transition state of the first step in aqueous-phase Sn-O cleavage of the SnO model compound Sn(OH)-OSnOH by HF plus H3O⁺, 3 further explicit waters, etchant at 1 mol/L, its parts already together, a path on which the metal first binds the new group; at this point: Sn-F forms by ωB97M-V/SMD//B3LYP-D4 → Sn-O WBO (bond to leaving group) 0.53, IAO atomic charge at the Sn centre 1.21 e, partial charge on the leaving oxygen from intrinsic atomic orbital analysis -0.87 e, Wiberg bond index (WBI) for the incipient Sn–F bond 0.08
transition state 2 for aqueous-phase rupture of the Sn–O bond by F⁻ in a Sn(OH)3-OSn(OH)3 cluster representing SnO2, 3 further explicit waters, etchant at 1 mol/L, a path on which the metal first binds the new group; at this point: Sn-O breaks by ωB97M-V/SMD//B3LYP-D4 → Sn-O WBO (bond to leaving group) 0.04, partial charge on the leaving oxygen from intrinsic atomic orbital analysis -0.91 e
intermediate 2 of the aqueous Sn(OH)3-OSn(OH)3 + HF reaction (Sn-O bond breaking, cluster model of SnO2), 6 further explicit waters, etchant at 1 mol/L, a path on which the metal first binds the new group; at this point: with the bond whole and a new group other than water on the metal by ωB97M-V/SMD//B3LYP-D4 → Sn-O WBO (bond to leaving group) 0.18, IAO atomic charge at the Sn centre 1.99 e, partial charge on the leaving oxygen from intrinsic atomic orbital analysis -0.71 e, Wiberg index of the Sn–F bond just formed 0.47